{"compound": "AlRu₃Ta₄", "space_group": "P4/mmm, No. 123", "system": "(110) face, 10.6 Å thick", "method": "DFT-r2SCAN", "work function φ [eV]": 4.49}
{"compound": "ReTl₂Cl₆", "space_group": "Fm3̄m, No. 225", "method": "PBEsol+SOC", "remark": "not the ground state", "largest atomic spin magnetic moment [μ_B]": 2.171, "largest single-atom μ_orb (magnitude) [μ_B]": 0.066}